Computed values

Ga₈BiAs₇ in F4̄3m was studied in r²SCAN+rVV10, where its formation energy per atom equals -0.35 eV atom⁻¹. Within r²SCANh, CsBa₂Ta₃O₁₀ in P4/mmm is found to have a formation energy per atom of -3.18 eV atom⁻¹. TiGeSi in Cmcm was studied in r²SCAN, where its formation energy per atom equals -0.47 eV atom⁻¹. Within HSE06, V₂Te₂O₉ in Fdd2 is found to have a formation energy per atom of -1.69 eV atom⁻¹. Within r²SCAN+U+rVV10, CaNiF₆ in R3̄ is found to have a formation energy per atom of -2.59 eV atom⁻¹. Within r²SCAN, KLiZnO₂ in C2/m is found to have a formation energy per atom of -1.72 eV atom⁻¹. antiperovskite Ti₃TlN was studied in r²SCAN, where its formation energy per atom equals -0.87 eV atom⁻¹. Within r²SCAN, Sc₅W₂C₇ in Cmmm is found to have a formation energy per atom of -0.57 eV atom⁻¹. Within r²SCAN+rVV10, rhombohedral BiAlO3 in R3c is found to have a formation energy per atom of -2.35 eV atom⁻¹. Within r²SCAN, Zn₂PI in I4̄2d is found to have a formation energy per atom of -0.45 eV atom⁻¹. Within r²SCAN, HfZr2Bi3 in Cmcm is found to have a formation energy per atom of -0.41 eV atom⁻¹. Hf₃SnO₈ in P2 was studied in r²SCAN+rVV10, where its formation energy per atom equals -3.35 eV atom⁻¹. CdAlSbTe in R3m was studied in r²SCANh, where its formation energy per atom equals -0.44 eV atom⁻¹. Within HSE06, PbZr₂O₂ in I4/mmm is found to have a formation energy per atom of -2.16 eV atom⁻¹. Within r²SCAN, Pr₂PdO₄ in Cmce is found to have a formation energy per atom of -2.76 eV atom⁻¹. HgTe in F4̄3m was studied in PBEsol, where its formation energy per atom equals -0.14 eV atom⁻¹. Experimentally, it has a formation enthalpy of -33.9 kJ/mol, or -0.176 eV/atom (298 K). TaVO₅ in Pnma was studied in r²SCAN, where its formation energy per atom equals -2.83 eV atom⁻¹. Sc3N2 in R-3m was studied in r²SCAN, where its formation energy per atom equals -1.74 eV atom⁻¹. Within r²SCAN, CaBeO₂ in P2₁2₁2₁ is found to have a formation energy per atom of -2.94 eV atom⁻¹. Within r²SCAN, TaPdSi in Pnma is found to have a formation energy per atom of -0.62 eV atom⁻¹. Within r²SCAN, MgGa₁₀O₁₆ in R3m is found to have a formation energy per atom of -2.14 eV atom⁻¹. KNdW2O8 in C2/m was studied in HSE06, where its formation energy per atom equals -2.56 eV atom⁻¹. Within r²SCAN+U, NaGaVO₄ in P2/c is found to have a formation energy per atom of -2.22 eV atom⁻¹. BaCdS₂ in Pnma was studied in r²SCAN+rVV10, where its formation energy per atom equals -1.64 eV atom⁻¹.